formula & space group & system & theory & energy relative to the unstrained structure [meV/atom] & uniaxial stress σ (positive in tension) [GPa] \\
\hline
yttrium scandate (YScO$_3$) & P6$_3$/mmc & under uniaxial strain of +1.6% in the [1$\bar{1}$00] direction, other dimensions fixed & PBE & 2.438 & 3.841 \\